compound, space group, functional, result
SnRhNiLaSb, "P4/nmm, No. 129", r2SCAN, "absorption cross section per particle volume (C_abs/V) for a small sphere immersed in water, 400 to 700 nm 18 μm²/μm³; absorption cross section per particle volume (C_abs/V) for a small sphere immersed in water, 700 to 1350 nm 5.9 μm²/μm³"
Zn4Au5, "Immm, No. 71", r2SCAN, plasma frequency 7.76 eV; √⟨v_F²⟩ 12.2 ×10⁵ m/s; ρλ 10.3 ×10⁻¹⁶ Ω m²; minimum plasma frequency 7.42 eV; largest principal value of ωp 8.09 eV; product of resistivity and electron mean free path along the most favourable axis 9.44 ×10⁻¹⁶ Ω m²
C13H16N4O2, "P-1, No. 2", r2SCAN+rVV10, mean Bader atomic volume of carbon 9.0 Å³; mean Bader atomic volume of hydrogen 5.4 Å³; mean Bader atomic volume of oxygen 16.4 Å³; mean Bader atomic volume of nitrogen 15.0 Å³
LiSrPuCl6, P-31c, r2SCAN+rVV10, volume per atom 27 Å^3/atom